Computed values

Compound, System, Method, Remark, Interaction energy (1.6 Å apart) [eV], Interaction energy (1.8 Å apart) [eV]
an isolated pair of neutral S and Ti atoms, "lowest electronic state found, relative to the separate atoms", scalar-relativistic MP2, not checked against measurements, -0.155, -3.517